Simulation summary

[DFT-PBEsol] hexagonal Co (P6_3/mmc), unsupported 1.19-nm-thick nanosheet with (0001) faces, made, 6 atomic layers thick, top surface covered by an ordered oxygen overlayer at 9.6 atoms nm⁻²: height of O above the film's highest atom = 1.05 Å, shortest distance from adsorbed O to Co = 1.80 Å
[DFT (r2SCAN)] hexagonal MoP (P-6m2), unsupported 1.13-nm-thick nanosheet with (11-20) faces, made, 7 atomic layers thick, top surface covered by an ordered oxygen overlayer at 5.6 atoms nm⁻² (remark: magnetic here, unlike the bulk, perhaps spuriously): height of O above the film's highest atom = 1.36 Å, shortest distance from adsorbed O to Mo = 1.68 Å